Simulation summary

## amorphous InGaZnO₄ quenched at 270 K/ps, O atom (bonded to 2 Ga and 2 Zn; 3.95 Å from the defect) at interstitial H (charge -1; as a hydroxyl; nearest metals Ga at 2.2 Å, Ga at 2.3 Å, Ga at 2.6 Å, Zn at 2.7 Å and Ga at 2.8 Å)
r²SCAN results
remark: not checked against measurements; a learned potential made the glass; metals trap two of the electrons, and in HSE06 such forms are almost never as stable as charge +1; includes a lasting rearrangement of the glass; without the cell's charged background, about 0.2 eV higher per unit of positive charge; with the core hole its sign may differ
ΔEB(O 1s, initial state) with respect to the pristine-film O average: 0.47 eV
initial-state O 1s core-level shift (CLS) from the same atom's binding energy in the pristine structure: 0.56 eV